DFT results

| Formula | Case | Theory | Remark | Initial-state chemical shift of the Ga 1s binding energy from its mean in the defect-free film [eV] | Initial-state ΔBE(Ga 1s) vs. the same atom without the defect [eV] |
|---|---|---|---|---|---|
| amorphous In-Ga oxide (In:Ga = 1:2) | Ga atom (neighbours O at 1.88, 1.91, 1.92 and 1.93 Å; H at 1.72 Å; nearest metal Ga at 2.83 Å; 1.72 Å from the defect) at interstitial H (charge -1; as H on metal; nearest metals Ga at 1.7 Å, In at 2.1 Å, Ga at 2.5 Å, Ga at 3.1 Å and Ga at 3.4 Å) | r2SCAN | not checked against measurements; a learned potential made the glass; usually not the lowest form at this charge; without the cell's charged background, about 0.2 eV higher per unit of positive charge; with the core hole its sign may differ | -0.06 | -0.20 |
| amorphous In-Ga-O with In:Ga = 1:5 | Ga atom (with a share of the trapped electrons; neighbours O at 1.96, 1.97, 2.00 and 2.05 Å; nearest metal Ga at 2.50 Å; 1.79 Å from the defect) at an O vacancy (charge 0; the missing O was bonded to 3 Ga; nearest metals Ga at 1.4 Å, Ga at 1.8 Å, Ga at 2.2 Å, Ga at 3.4 Å and Ga at 3.4 Å) | r2SCAN | not checked against measurements; a learned potential made the glass; with the core hole its sign may differ | 0.01 | 0.04 |
| amorphous InGaZnO_x (In/Ga/Zn molar ratio 2/3/1) | Ga atom (bonded to 5 O; 2.57 Å from the defect) at an O vacancy (charge +2; the missing O was bonded to 2 In and 2 Ga; nearest metals Ga at 2.4 Å, In at 2.5 Å, Ga at 2.6 Å, In at 2.9 Å and In at 3.6 Å) | r2SCAN | not checked against measurements; a learned potential made the glass; without the cell's charged background, about 0.2 eV higher per unit of positive charge; with the core hole its sign may differ | 0.08 | 0.22 |
| amorphous Ga-Zn oxide (Ga:Zn = 5:1) | Ga atom (neighbours O at 1.90, 1.92, 2.00 and 2.00 Å; H at 1.61 Å; nearest metal Ga at 2.93 Å; 1.61 Å from the defect) at an O vacancy with one H 2.1 Å away (charge -1; as H on metal; the missing O was bonded to 3 Ga; the metals nearest to the vacant site are Ga at 1.5 Å, Ga at 1.6 Å, Ga at 2.1 Å, Ga at 3.2 Å and Zn at 3.3 Å) | r2SCAN | not checked against measurements; a learned potential made the glass; metals trap two of the electrons; without the cell's charged background, about 0.2 eV higher per unit of positive charge; with the core hole its sign may differ | -0.12 | 0.03 |
| amorphous Ga2O3 | Ga atom (bonded to 4 O; 2.94 Å from the defect) at interstitial H (charge -1; as H on metal; nearest metals Ga at 1.6 Å, Ga at 2.0 Å, Ga at 2.7 Å, Ga at 2.9 Å and Ga at 2.9 Å) | r2SCAN | not checked against measurements; a learned potential made the glass; usually not the lowest form at this charge; without the cell's charged background, about 0.2 eV higher per unit of positive charge; with the core hole its sign may differ | -0.37 | -0.23 |
| amorphous Ga-Zn-O with Ga:Zn = 1:1 | Ga atom (bonded to 4 O; 3.04 Å from the defect) at an O vacancy with one H 2.8 Å away (charge -1; as H on metal; the missing O was bonded to 2 Ga and 1 Zn; the metals nearest to the vacant site are Ga at 1.5 Å, Zn at 1.9 Å, Ga at 2.1 Å, Zn at 3.3 Å and Ga at 3.4 Å) | r2SCAN | not checked against measurements; a learned potential made the glass; metals trap two of the electrons; without the cell's charged background, about 0.2 eV higher per unit of positive charge; with the core hole its sign may differ | -0.11 | -0.03 |